Calculated properties

DFT-PBEsol predicts that Li substituting for Ag in AgCu5Sn2 (Pmm2) (1 in 4) has a DOS within ~0.4 eV of E_F of 0.262 states/eV per atom.